Calculated properties

Ag1 Li1 N2 Sn1 (space group P-4m2) | r2SCAN+SOC | calculated band gap 0.00 eV
O1 Ta1 (space group I-4m2), cell parameters taken from VO | r²SCAN | mean nearest-neighbor separation 1.972 Å | Ta-site bond length averaged over the 4 nearest neighbours 1.972 Å
Ba2 H1 I1 O1 (space group P-1), P-1-type order, 57% pairs of dissimilar atoms | MACE-MPA-0 (machine-learned potential) | cell volume per atom 30.5 Å³ per atom
As1 Ga2 In4 P5 (space group P3m1) | GW (G0W0 from r2SCAN) | calculated minimum direct band gap 0.951 eV
Cu1 In2 Y1 Zn1 (space group I4mm) | PET-OMat-S (machine-learned potential) (remark: without LO-TO splitting) | highest phonon wavenumber at q = 0 (without LO–TO splitting) 260 cm-1
Br3 I1 (space group P-1), external pressure of 2 GPa | r2SCAN+D3(BJ) | cell volume per atom 30.9 Å³ per atom
Ta4CoCu3Al4 (space group Amm2), at 10 GPa | r²SCAN | cell volume per atom 13.5 Å³ per atom
I (space group I4/mmm), at 4 GPa | HSE06+D3(BJ) | density of electronic states g(E) within roughly 0.2 eV on either side of the Fermi level 0.346 states/eV per atom | mean carrier speed at the Fermi energy 16.88 10⁵ m/s
La2Pd4GaAl3 (space group P-4m2), -3.6% uniaxial strain along [001] | MS-PBEl | applied uniaxial stress (σ > 0 for tension) -2.180 GPa
O9 Si4 Sr1 (space group C2) | PBEsol | G_H 76.68 GPa | aggregate Young's modulus Y (VRH) 196.4 GPa | Poisson's ratio (Voigt–Reuss–Hill average) 0.280 | longitudinal sound velocity v_l (polycrystalline) 8.206 km/s | transverse sound velocity v_t of the polycrystalline aggregate 4.533 km/s
La1 O8 Ta2 Y1 (space group P2) | HSE06 | cell volume per atom 13.0 Å³ per atom
ordered La₄ScSbSe₀.₅S₁.₅ (space group C2/m), cell parameters taken from La₈Al₂Sb₂SeS₃ | LDA | density of electronic states g(E) within roughly 0.4 eV on either side of the Fermi level 1.124 states/eV per atom
Ag1 Li2 Sr1 (space group Cmcm) | HSE06 | lowest optical-branch frequency at the BZ center (negative for an imaginary mode) 44.02 cm-1
Al3 Ce1 Fe2 (space group P6/mmm) | r²SCAN (remark: not the ground state; doubtful) | cell volume per atom 16.9 Å³ per atom
P1 S1 Y1 Zn1 (space group R-3m) | r2SCAN+D3(BJ) | electron effective mass 0.38 m_0
Cr1 Mo2 N4 Ti1 (space group P-3m1) | PBEsol (remark: without LO-TO splitting) | highest phonon wavenumber at q = 0 (without LO–TO splitting) 617 cm-1
Ba2 Hf3 O9 Sr1 (space group P4/mmm), external pressure of 1.5 GPa | rev-vdW-DF2 | calculated minimum direct band gap 4.042 eV
Ga2 Ge3 Se3 Te3 (space group R3m) | rev-vdW-DF2 | calculated band gap 0.00 eV
Na2SeO4 (space group Cmcm), +1.5% uniaxial strain along [010], other dimensions held | LDA | calculated band gap 3.21 eV
Ir7 Zr1 (space group Fm-3m) | r²SCAN | E_form -0.39 eV/atom
Re1 S6 Se2 Ta3 (space group Imm2), +3% equibiaxial strain in (010) | r2SCAN+D3(BJ) | d_max from Ta to its first coordination shell 2.594 Å | lattice strain perpendicular to the (010) planes -1.587 %
Ag2AlGaTe4 (space group I-4) | LDA | calculated band gap 0.51 eV
Kr (space group Im-3m) | r2SCAN+D4 | energy relative to fcc 5.87 meV/atom
Ti3Ni2Si3Ge (space group Cm), on the lattice of Hf3Ni2Si3Ge | r2SCAN+rVV10 | calculated band gap 0.00 eV
Mg1 O6 Sr1 Ta1 Y1 (space group F-43m) | MS2 | electron effective mass 0.97 m_0
Nb3Mn5Co3Zn (space group P3m1), +0.75% uniaxial strain along [0001] | r²SCAN (remark: doubtful) | density of electronic states g(E) within roughly 0.4 eV on either side of the Fermi level 0.982 states/eV per atom | spin polarisation near the Fermi level -14.72 % | maximum local spin moment 2.440 μ_B
Sr2MgSe3 (space group Immm) | SCAN+rVV10 | cell volume per atom 27.1 Å³ per atom
ScPt5 (space group P6/mmm) | PBEsol | density of electronic states g(E) within roughly 0.2 eV on either side of the Fermi level 0.767 states/eV per atom
Co1 Rh2 Si1 (space group I4/mmm) | PET-OMat-S (machine-learned potential) | bulk modulus B_0 206 GPa
Br6 Ir1 Zn1 (space group P-3) | r²SCAN | volumetric mass density 5.749 g/cm3 | mean nearest-neighbor separation 2.519 Å | unit cell dimension a 6.394 Å | lattice parameter c 18.04 Å
rock-salt InN | PBEsol | E_form 0.16 eV/atom [expt.: InN (P63mc): formation enthalpy -4.2 kcal/mol (298 K)]
Cd2 Ga3 Zn3 (space group R32), +3% (0001) biaxial strain, out-of-plane dimension fixed | r²SCAN | mean nearest-neighbor separation 2.740 Å | minimum first-shell distance around Ga 2.670 Å | d_max from Ga to its first coordination shell 3.360 Å